## HfTi4N4 [I4/m, tetragonal]
r²SCAN results
work function of the lowest termination of the easiest face where N is richest: 2.80 eV

## HfZrN2 [R-3m]
r²SCAN results
work function of the lowest termination of the easiest face where N is richest: 2.33 eV